DFT results

crystal & symmetry & case & functional & calculated energy band gap [eV] \\
\hline
Sn$_{2}$HgCdCu$_{4}$Te$_{8}$ & Amm2 & 2 GPa & HSE06 & 0.48 \\